Simulation summary

When the Mössbauer signal from 193Ir nuclei in Fe₆RhIr (space group P4/mmm) is calculated with r2SCAN, the Ir Mössbauer shift δ (w.r.t. Ir metal) is 0.61 mm/s.

When the Mössbauer signal from 193Ir nuclei in RhIrAs₆ (space group C2/m) is calculated with r2SCAN, the Ir Mössbauer shift δ (w.r.t. Ir metal) is -0.05 mm/s.